DFT results

* Na_Ti substitutional defect in amorphous Ti₄₇N₃₃O₂₀, averaged over the different sites: RPBE on r²SCAN geometries (remark: not checked against measurements; a learned potential made the glass; sites were chosen for an easy hop of the host's atom) Eb(solute–V_Ti), neighbouring pair, positive for attraction -0.20 eV, energy barrier for hopping into an adjacent Ti vacancy 0.24 eV, Ea(vacancy hop) − Ea(Ti self-hop), from barrier difference minus vacancy binding -0.47 eV